Simulation summary

With rev-vdW-DF2//r2SCAN+rVV10, we obtain for S-adsorbed Ru(0001) (θ = 1.3 S/nm², initially adsorbate-free surface) (0.76 nm^2 surface supercell) (remark: r2SCAN+rVV10 missed its lab check on level shifts) a WF of 5.25 eV and a work function change relative to the unmodified surface of 0.02 eV.